[DFT (LDA)] AuAgCl6 (P312): G_VRH = 12.59 GPa, Hill-averaged Young's modulus = 34.67 GPa, C11 = 61.51 GPa, C12 = 38.50 GPa, C13 = 38.76 GPa, C33 = 69.47 GPa
[MACE-MPA-0+D3(BJ) (machine-learned potential)] SbGaTe₃ (P2₁/m): G_VRH = 9.96 GPa, Hill-averaged Young's modulus = 27.03 GPa, polycrystalline Poisson's ratio ν (Hill average) = 0.357
[PET-OMAD-S (machine-learned potential)] In3GaP3Sb (Pmm2): G_VRH = 26.97 GPa, Hill-averaged Young's modulus = 70.22 GPa, polycrystalline Poisson's ratio ν (Hill average) = 0.302, Vickers hardness (empirical model) = 4.072 GPa, polycrystalline P-wave velocity = 4.340 km s⁻¹, polycrystalline transverse sound velocity = 2.311 km s⁻¹
[MACE-MPA-0 (machine-learned potential)] Pd₂NiSn (P4/mmm): G_VRH = 60.22 GPa, Hill-averaged Young's modulus = 158.5 GPa, C11 = 202.0 GPa, C12 = 117.7 GPa, C13 = 113.1 GPa, C33 = 203.1 GPa
[DFT-PBEsol] GaAlSe₃ (Cc): G_VRH = 21.12 GPa, Hill-averaged Young's modulus = 51.85 GPa, highest zone-center phonon frequency of the computed cell = 401.4 cm⁻¹, polycrystalline Poisson's ratio ν (Hill average) = 0.227, polycrystalline P-wave velocity = 3.644 km s⁻¹, polycrystalline transverse sound velocity = 2.165 km s⁻¹
[DFT-PBEsol] ZrPtSi (Pnma): G_VRH = 110.6 GPa, Hill-averaged Young's modulus = 280.1 GPa, polycrystalline Poisson's ratio ν (Hill average) = 0.267, polycrystalline P-wave velocity = 5.665 km s⁻¹, polycrystalline transverse sound velocity = 3.195 km s⁻¹, Debye characteristic temperature from elastic data = 419.4 K
[MACE-MPA-0 (machine-learned potential)] Au₂SbTe (Amm2): G_VRH = 12.48 GPa, Hill-averaged Young's modulus = 33.47 GPa, polycrystalline Poisson's ratio ν (Hill average) = 0.340, polycrystalline P-wave velocity = 2.219 km s⁻¹, polycrystalline transverse sound velocity = 1.091 km s⁻¹, Debye characteristic temperature from elastic data = 124.0 K
[PET-OMAD-S (machine-learned potential)] Ag₂CuVTe₄ (P-42m): G_VRH = 10.05 GPa, Hill-averaged Young's modulus = 25.81 GPa, C11 = 33.01 GPa, C12 = 11.24 GPa, C13 = 13.81 GPa, C33 = 35.84 GPa